First-principles data

zinc cyanamide [I-42d, no. 122]; r²SCAN; splitting of the top two valence bands: 0.04 eV
AgLa3SiSe7 [P6_3, no. 173]; r²SCAN; splitting of the top two valence bands: 0.00 eV